Crystal & Symmetry & Case & Theory & Remark & Result \\
\hline
zirconium trisulfide (ZrS3) & P21/m & - & rev-vdW-DF2 & - & volume 20.7 Å³/atom \\
Ti2VSn2S10 & C2/m & 2D slab, 2L & HSEsol & doubtful: this k-mesh is coarse for a metal & ionization energy 6.75 eV \\
MgLaCuGa2 & I-4m2 & Cd-on-Mg substitution, 1 of 5 replaced & HSE06 & - & substitution energy -0.07 eV \\
Mg3ZnAl(001) & C2/m & slab thickness = 8.3 Å & rev-vdW-DF2 & - & work function 4.01 eV \\